DFT results

crystal & space group & system & functional & result \\
\hline
tetragonal N1 Zr2 & P4$_{2}$/mnm, #136 & (1 0 0)-oriented surface & the study of adsorption in HSE06 (starting from r2SCAN's structures) & chlorine adsorption energy calculated with the HSE06 hybrid functional -3.45 eV \\
tetragonal Ni4 Sb4 Ti3 & I-42m, #121 & (1 0 2)-oriented surface & the study of adsorption in HSE06 (starting from r2SCAN's structures) & chlorine adsorption energy calculated with the HSE06 hybrid functional -2.50 eV \\
tetragonal Al3 Pd2 Ti1 & P4/mmm, #123 & (1 0 3)-oriented surface & the study of adsorption in HSE06 (starting from r2SCAN's structures) & chlorine adsorption energy calculated with the HSE06 hybrid functional -2.114 eV \\
orthorhombic Mg5 Nd1 Ni1 & Cmcm, #63 & (0 0 1)-oriented surface & the study of adsorption in HSE06 (starting from r2SCAN's structures) & chlorine adsorption energy calculated with the HSE06 hybrid functional -2.34 eV; E$_{ads}$ of OH (HSE06) -1.81 eV; HSE06-calculated ΔE_Cl* − ΔE_OH* -0.535 eV \\
tetragonal Al2 Mg1 Zr1 & P4/mmm, #123 & (1 1 1)-oriented surface & the study of adsorption in HSE06 (starting from r2SCAN's structures) & chlorine adsorption energy calculated with the HSE06 hybrid functional -1.859 eV \\
hexagonal Ga1 Mg1 Nd1 & P-62m, #189 & (11-21)-oriented surface & the study of adsorption in HSE06 (starting from r2SCAN's structures) & chlorine adsorption energy calculated with the HSE06 hybrid functional -2.796 eV \\
SmNiSb2 & P4/nmm & (001) surface & the study of adsorption in HSE06 (starting from r2SCAN's structures) & chlorine adsorption energy calculated with the HSE06 hybrid functional -2.29 eV \\